| Crystal | System | Method | Shortest distance from the molecule's S to the surface's W [Å] | Net Bader charge of the adsorbed molecule [e] |
|---|---|---|---|---|
| clean W(110) | CF3C2H4SH adsorbed, simulation cell cross-section 1.13 nm² | r2SCAN+rVV10 | 2.42 | -0.23 |